First-principles data

m-HfO2, complex formed by Ti on the Hf site and F on the O site, charge 0, spin 1/2, on the O site with 3 Hf at a mean 2.08 Å, about C1 symmetry, nucleus: Hf with 7 O at 2.05 to 2.26 Å, 3.57 Å from the atom with the most spin by PBEsol on HSE06 geometries (remark: hardly checked against measurements for such a metal; the isotropic part lacks core polarization) => isotropic ¹⁷⁷Hf hyperfine coupling a 3.56 MHz, axial ¹⁷⁷Hf hyperfine coupling b (A∥ = a + 2b) 0.12 MHz